With DFT (PBEsol), we obtain for In1 Rh7 (space group Fm-3m) a Poisson's ratio (Hill) of 0.276, a longitudinal wave velocity of the polycrystalline aggregate of 6.005 km s⁻¹, a v$_{t}$ (polycrystal) of 3.342 km s⁻¹ and a Debye temperature (elastic) of 458.5 K. Calculations on Hf1 O4 Sn1 (space group Pm) with DFT (PBEsol) (remark: doubtful) yield a Poisson's ratio (Hill) of 0.382, a longitudinal wave velocity of the polycrystalline aggregate of 4.734 km s⁻¹, a v$_{t}$ (polycrystal) of 2.071 km s⁻¹ and a Debye temperature (elastic) of 307.6 K. With r2SCAN meta-GGA, we obtain for Ge2 Mo1 Zr2 (space group P4/mbm) a Poisson's ratio (Hill) of 0.308. Calculations on Sn1 Ti3 (space group Pm-3m) with r2SCAN meta-GGA yield a Poisson's ratio (Hill) of 0.319.